First-principles data

AlInSSe<sub>2</sub> (space group Cc) / RPA@r²SCAN / ΔE<sub>mix</sub> vs. Cc Al<sub>2</sub>SSe<sub>2</sub> and Cc In<sub>2</sub>SSe<sub>2</sub>: 3.732 meV/atom